Nd3O4F (space group R-3m)
functional: r²SCAN
G-modulus: 52 GPa
Young's modulus: 138 GPa

KAuH3 (space group P4/mbm)
functional: r²SCAN+rVV10
G-modulus: 15 GPa
Young's modulus: 36 GPa